{"formula": "monoclinic ZrO2", "sg": "P21/c, monoclinic", "case": "substitutional Al on the Zr site next to substitutional Ge on the Zr site, charge 0, spin 1/2, about C1 symmetry, nucleus: Ge with 4 O at 1.80 to 1.83 Å, part of the defect, 2.7 Å from the atom with the most spin", "xc": "hybrid DFT (HSE06)", "remark": "a lower, rearranged state exists", "quadrupole coupling eQVzz/h of ⁷³Ge [MHz]": -45.9, "field-gradient asymmetry η": 0.34, "net spin on the atom (in its Voronoi cell) [electrons]": -0.006, "net s spin on the atom (in its PAW sphere) [electrons]": -0.001, "net p spin on the atom (in its PAW sphere) [electrons]": -0.004, "net d spin on the atom (in its PAW sphere) [electrons]": -0.001}
{"formula": "Zn2SnO4 (P4122) with Ga replacing 12.5% of the Zn atoms, i.e. 3.1×10²¹ Ga atoms per cm³", "case": "ordered neutral dopants, site CN = 6 (O neighbors), undoped-host lattice (r2SCAN), site sym. 2, w/o SOC", "xc": "DFT (r2SCAN)", "remark": "not checked against measurements; another form is close in energy, and other methods may prefer it", "Fermi level above the conduction band edge [eV]": 1.925}
{"formula": "bare Ag(111) surface", "case": "ordered monolayer of the alkyne C20H38 (R-C≡CH → RCC* + ½ H2, R = octadecyl), Γ = 5.56 molecules nm⁻², 2/cell", "xc": "rev-vdW-DF2", "number of gauche bonds in the tails [per cell]": 0, "mean number of bonds to the surface [per molecule]": 3.5, "mean bond length from the molecule's C to the surface's Ag [Å]": 2.38}
{"formula": "GeH4 adsorbed on aminated monoclinic HfO2(001), with 3.8 bridging NH2 and 3.8 bridging OH per nm²", "case": "molecular adsorbate, areal density 0.95 nm⁻²", "xc": "r²SCAN+rVV10", "remark": "the surface is metastable, as it has a lower form", "shortest bond from adsorbate H to surface Hf [Å]": 2.64, "largest change in Ge-H bond length on adsorption [Å]": 0.007}
{"formula": "Mg and Si co-doped wurtzite AlN (16.7% and 16.7% of cation sites, respectively)", "case": "(0001) epitaxial film, +1% biaxial strain, alloy modeled by one Al32Mg8Si8N48 SQS, polarization reversal of 48 formula units along the lowest path found without constraints", "xc": "r²SCAN+rVV10", "remark": "not checked against measurements", "switching barrier [meV per formula unit]": 88.8}
{"formula": "α-cristobalite SiO2(101) with a single-silanol density of 4.9 nm⁻²", "case": "band of the Si-O stretch of OH bonded to Si (mixed with the motion of the slab's own bonds; bend of OH bonded to Si; the lower in wavenumber of 2 such; 2 modes per cell) at the reacting site after the step Mg-O-H* + HfCl4 → Mg-O-HfCl3* + HCl (earlier: MgCp2 binds at O-H and loses Cp as CpH, then H2O replaces the grafted group's Cp with OH, releasing CpH), slab model with a cell area of 1.6 nm²", "xc": "DFT (PBEsol)", "remark": "not checked against measurements; the product may have lower forms; rough, from few k-points", "infrared intensity (per cell, summed over both in-plane directions) [km/mol]": 83}
{"formula": "bilayer of HfSSe (S-Hf-Se from the bottom) with its upper layer shifted 5/6 of the cell's long diagonal from AbC CbA stacking", "case": "sites lettered from the bottom, anions in capitals, AbC AcB is at 1/3", "xc": "r²SCAN+rVV10", "remark": "not checked against measurements", "energy relative to AbC AcB stacking [meV per unit cell]": 36.89, "interlayer spacing between the facing atomic planes [Å]": 3.441, "electrostatic potential step (vacuum above minus below) [mV]": -118.5}
{"formula": "surface reaction Si3H8_ad → SiH3SiHSiH3_ad + H_ad on Si-terminated MoSi2(112) (tetragonal phase) in the presence of 8.1 coadsorbed Cl per nm²", "case": "periodic surface cell of 1.24 square nanometres", "xc": "optB88-vdW//rev-vdW-DF2", "remark": "the same calculation in rev-vdW-DF2 missed its lab check on clean surfaces' barriers; the surface itself rearranges; the layer has a lower arrangement that the search missed; the layer rearranges into a higher form than its reference, and a lower one may exist; may include a further rebuilding of the surface", "activation barrier from the adsorbed reactant [eV]": 2.01}
{"formula": "the reaction Si3H8* → SiH3SiH2SiH2* + H* on Co/Si-terminated CoSi(100) precovered with 8.5 Cl per nm²", "case": "1.17 nm² cell", "xc": "harmonic transition-state theory on RPBE//rev-vdW-DF2", "remark": "the surface itself rearranges; the layer rearranges into a higher form than its reference, and a lower one may exist", "log10 of the backward rate constant in s⁻¹ (300 °C, per site at unit coverages)": 11.5, "log10 of the reaction probability per collision from the gas (300 °C, if the layer doesn't block it)": -23.3}
{"formula": "wurtzite GaN", "sg": "P63mc", "case": "Ge on Ga's site next to Zn on Ga's site, charge 0, atom: Zn with 4 N at 2.00 to 2.07 Å, part of the defect", "xc": "HSE06 ΔSCF on r²SCAN geometries", "remark": "such values missed their lab check, which had only other elements", "core-level Zn 2p binding-energy shift (relative to Zn on Ga's site at charge -1) [eV]": 0.51}
{"formula": "amorphous oxide of In and Ga in the atomic ratio 3:1", "case": "In atom (bonded to 5 O; 3.49 Å from the defect) at interstitial H (charge -1; as H on metal; nearest metals Ga at 1.6 Å, In at 2.3 Å, In at 3.0 Å, Ga at 3.4 Å and In at 3.5 Å)", "xc": "DFT (r2SCAN)", "remark": "such values missed their lab check, which had only other elements; a learned potential made the glass; usually not the lowest form at this charge; includes a lasting rearrangement of the glass", "quadrupole coupling C_Q of ¹¹⁵In [MHz]": -251, "field-gradient asymmetry η": 0.56}
{"formula": "bare Ti(0001) surface", "case": "ordered monolayer of the thiol C4H10S (R-SH → RS* + ½ H2, R = butyl), Γ = 3.85 molecules nm⁻², 2/cell", "xc": "rev-vdW-DF2", "remark": "r2SCAN+rVV10's magnetism here may be an artefact; without spin, though the layer may be magnetic", "number of gauche bonds in the tails [per cell]": 0, "mean number of bonds to the surface [per molecule]": 4, "mean bond length from the molecule's S to the surface's Ti [Å]": 2.55}
{"formula": "polar orthorhombic (Pca21) ZrO2 with La on 6.25% of the cation sites and F on 3.12% of the anion sites", "case": "stress-free, one quasi-random Zr30La2O62F2 cell, uniform polarization reversal through the tetragonal structure", "xc": "DFT (r2SCAN)", "remark": "not checked against measurements", "switching barrier [meV per formula unit]": 37.0, "energy of the reversed state relative to the start, with the dopants left in place [meV per formula unit]": 13.6, "spontaneous polarization (half the charge switched along c) [μC/cm²]": 45.6}
{"formula": "CuAl2", "sg": "I4/mcm, tetragonal", "case": "substitutional Cd on the Cu site, chemical potentials bounded by the elemental phases or spontaneous vacancy formation, competing compounds not considered", "xc": "RPBE on r²SCAN geometries", "remark": "not checked against measurements", "solution energy (Cu-rich, Cd from bulk Cd) [eV]": 1.65, "solution energy (Al-rich, Cd from bulk Cd) [eV]": 1.19}
{"formula": "clean Ir(111) surface", "case": "C atom (bonded to 3 H and C; one of 9 alike) of intact adsorbed Ta(NtBu)(NEt2)3, areal coverage of 0.63 per square nanometer", "xc": "PBEsol ΔSCF on r²SCAN+rVV10 geometries", "remark": "not checked against measurements; a charge-transfer final state, so the main line may lie higher", "core-level C 1s binding-energy shift (relative to C bonded to 3 H and C in gaseous Ta(NtBu)(NEt2)3, a mean over 9 such atoms, after adding the adsorbate-free surface's work function) [eV]": 0.44}
{"formula": "gaseous PhNO2", "case": "name: nitrobenzene", "xc": "G0W0@ωB97X-D3(BJ)//ωB97X-D3(BJ)", "binding energy of occupied level 1 (counted from the highest, with levels of like energy grouped) [eV]": 10.1, "binding energy of occupied level 2 (counted from the highest, with levels of like energy grouped) [eV]": 11.3, "binding energy of occupied level 3 (counted from the highest, with levels of like energy grouped) [eV]": 11.6, "binding energy of occupied level 4 (counted from the highest, with levels of like energy grouped) [eV]": 13.2, "binding energy of occupied level 5 (counted from the highest, with levels of like energy grouped) [eV]": 13.4, "binding energy of occupied level 6 (counted from the highest, with levels of like energy grouped) [eV]": 13.7}
{"formula": "bare AlN(10-10)", "case": "ordered monolayer of the phosphonic acid C11H23O3P (R-PO(OH)2 → RPO3H* + H*, R = undec-10-enyl, H* on a surface anion), 2.59 molecules per nm², 2 per cell", "xc": "r²SCAN+rVV10 on rev-vdW-DF2 geometries", "remark": "this kind of calculation missed its lab check; such changes were mostly too negative; protons moved, so the layer isn't quite the equation's product", "change in work function on coating (the step in the vacuum level, with no band bending) [eV]": 1.04}
{"formula": "gas-phase dissociative ionization e⁻ + W(CO)5(NMe3) → W(CO)5 + NMe3⁺ + 2 e⁻", "xc": "r²SCAN-D4//ωB97X-D3(BJ)", "remark": "not checked against measurements", "thermochemical threshold energy at 0 K [eV]": 9.02}
{"formula": "H-terminated Si0.5Ge0.5(100)-(2×1) (one H per dimer atom)", "case": "C atom (in C2H2; bonded to H and C, and to Ge of the surface) of reacted C2H2 (inserted into a surface Ge-Si bond), areal coverage of 0.82 per square nanometer", "xc": "r²SCAN ΔSCF on r²SCAN+rVV10 geometries", "remark": "one random arrangement of the alloy; other products may be lower; less sure, as electrons probably drifted into a level that the hole pulls down", "core-level C 1s binding energy (from the vacuum level of the adsorbate-free surface, calibrated to one measured line) [eV]": 288.49}
{"formula": "theta-Al2O3", "case": "substitutional Hf on the Al site, at the Al site with 6 O neighbors (average distance 1.93 Å), spin moment 0 μB in the +1 charge state and 1 μB in the 0 charge state", "xc": "DFT (r2SCAN)", "remark": "such barriers missed their lab check, and real ones can be far lower", "classical capture barrier from the configuration-coordinate curves (hole capture at charge 0) [eV]": 1.36}
{"formula": "an extra Ba atom in amorphous Si2N2O", "case": "charge 0, mean over cells' lowest sites", "xc": "DD-PBE0 on r²SCAN geometries", "remark": "not checked against measurements; a learned potential made the glass; the guest binds to a flaw of the glass in some cells", "solution energy (against a free Ba atom) [eV]": -3.44}
{"formula": "six-coordinate site of α-AlF3(01-12)", "case": "reaction Al(THF)2* + 3 F* → Al vacancy + AlF3(THF)2(g) at a top Al atom (originally bonded to 6 F), in-plane supercell area: 1.92 nm2", "xc": "HSE06-D3(BJ)//r²SCAN+rVV10", "remark": "not checked against measurements; a state may be metastable", "desorption energy of the etch product [eV]": 4.74}
{"formula": "non-crystalline In–Ga–Zn oxide with [In]:[Ga]:[Zn] = 4:2:3", "case": "O atom (neighbours Ga at 1.90 Å (which has 4 O), Zn at 2.06 Å (4 O), In at 2.10 Å (4 O), In at 2.29 Å (5 O); 2.2 Å from the defect) at an O vacancy (charge +2; the missing O was bonded to 2 In, 1 Ga and 1 Zn; nearest metals In at 2.1 Å, Zn at 2.3 Å, Ga at 2.5 Å, In at 2.7 Å and In at 3.4 Å)", "xc": "r²SCAN with a full core hole", "remark": "such values missed their lab check; a learned potential made the glass", "shift of the onset of the O K-edge absorption (relative to the same atom without the defect) [eV]": 0.25, "shift of the centroid of the O K-edge absorption (relative to the same atom without the defect) [eV]": 0.01}
{"formula": "amorphous In-Zn oxide (In:Zn = 1:2)", "case": "O atom (bonded to 1 In and 3 Zn; 2.68 Å from the defect) at interstitial H (charge +1; as a hydroxyl; nearest metals Zn at 2.2 Å, Zn at 2.5 Å, In at 2.6 Å, In at 2.6 Å and In at 2.8 Å)", "xc": "HSE06 on r²SCAN geometries", "remark": "such values missed their lab check; a learned potential made the glass", "quadrupole coupling C_Q of ¹⁷O [MHz]": 3.94}